Computed values

Ag2NiScF7 [Imm2] by r2SCAN+U → spontaneous polarisation 3.3 μC/cm², switching barrier upper bound 0.3 meV/atom, polar well depth upper bound 0.3 meV/atom, non-polar reference's energy above the crystal 0.3 meV/atom
HgAs₂O₆ [P3̄1m, no. 162] by r²SCAN → electronic permittivity 4.35, ionic permittivity 8.34, refractive index 2.09, birefringence 0.055, reflectance below the gap 0.124, electronic polarisability 13.0 Å³ per formula unit
P-AuBr by r2SCAN+rVV10 (remark: without LO-TO splitting) → highest zone-center phonon 244 cm-1
Ba₃SiO [Imma, no. 74], p-type carriers by r2SCAN + spin-orbit coupling (remark: The undoped crystal's own electrons and holes change the coefficient by 10 μV/K or more up to 10¹⁸ per cm³ at 300 K, up to 10¹⁹ at 600 K and up to 10²⁰ at 900 K, and the second set's often at heavier doping and lower temperature too. Those values hang on the gap, and on giving electrons and holes the same relaxation time. r2SCAN usually makes a gap too narrow. HSE06 gives these bands a gap of 0.34 eV) → Seebeck coefficient at 900 K (doping 1e+18 per cm³) 4 μV/K, Seebeck coefficient at 900 K (doping 1e+19 per cm³) 67 μV/K, Seebeck coefficient at 900 K (doping 1e+20 per cm³) 232 μV/K, Seebeck coefficient at 900 K (doping 1e+21 per cm³) 136 μV/K
La₂CoCrO₆ [R3̄, no. 148], for T = 300 K by r2SCAN+U → lattice thermal conductivity within one 100 nm grain (a) 2.9 W/(m K), lattice thermal conductivity within one 100 nm grain (b) 2.9 W/(m K), lattice thermal conductivity within one 100 nm grain (c) 3.7 W/(m K)
wurtzite GaAs [P6₃mc, no. 186], p-type carriers by r2SCAN + spin-orbit coupling (remark: The undoped crystal's own electrons and holes change the coefficient by 10 μV/K or more up to 10¹⁸ per cm³ at 900 K, and the second set's often at heavier doping and lower temperature too. Those values hang on the gap, and on giving electrons and holes the same relaxation time. r2SCAN usually makes a gap too narrow. HSE06 gives these bands a gap of 1.23 eV) → Seebeck coefficient at 600 K (doping 1e+18 per cm³) 513 μV/K, Seebeck coefficient at 600 K (doping 1e+19 per cm³) 322 μV/K, Seebeck coefficient at 600 K (doping 1e+20 per cm³) 162 μV/K, Seebeck coefficient at 600 K (doping 1e+21 per cm³) 64 μV/K
KSc₂F₇ [Cmmm, no. 65], p-type carriers by HSE06 + spin-orbit coupling (remark: The holes are so heavy that they may hop rather than move in bands, which the calculation assumes) → Seebeck coefficient at 300 K (doping 1e+18 per cm³) 804 μV/K, Seebeck coefficient at 300 K (doping 1e+19 per cm³) 606 μV/K, Seebeck coefficient at 300 K (doping 1e+20 per cm³) 408 μV/K, Seebeck coefficient at 300 K (doping 1e+21 per cm³) 219 μV/K
VCoGe [F4̄3m, no. 216], for T = 300 K by r²SCAN → cubic forces at classical thermal displacements percent of harmonic 13, four phonon percent of heat carrying phonons scattering 4, tunnelling percent of conductivity 0.00
InS [R3m, no. 160] by r2SCAN+rVV10 and r2SCAN → elastic constant (C11) 83.2 GPa, elastic constant (C12) 28.7 GPa, elastic constant (C13) 13.9 GPa, elastic constant (C33) 34.4 GPa, elastic constant (C44) 11.3 GPa, elastic constant (C14) 3.3 GPa
eta-Mo₄Ni₂C by r²SCAN → highest mode slope 3.6 cm-1/GPa, highest mode Gruneisen parameter 1.56, bulk modulus 288 GPa
Ru₅Si₃ [Pbam, no. 55] by r²SCAN → electron phonon coupling lambda 0.69, three lowest branches share of lambda 27 %, superconducting temperature 4.2 K, superconducting temperature anisotropic 4.5 K, superconducting temperature by McMillan's formula 4.7 K, superconducting temperature by Allen and Dynes formula 4.9 K
Nb₂Co₂GaBi [I4̄2d, no. 122] by r²SCAN → highest phonon frequency 317 cm-1, highest longitudinal phonon frequency at gamma 317 cm-1, mean phonon frequency 191 cm-1, Debye temperature of the mean phonon frequency 366 K, widest phonon gap 0 cm-1, zero point energy 35.5 meV/atom